{"formula": "Ni", "sg": "Fd-3m", "xc": "r²SCAN", "remark": "doubtful", "net magnetic moment μ [μ_B/atom]": 0.71, "lab value": "Ni (fcc, Fm-3m): saturation moment per atom = 0.6 μB"}
{"formula": "Hf2Se8VZr", "sg": "P-3m1, No. 164", "xc": "HSEsol", "net magnetic moment μ [μ_B/atom]": 0.08}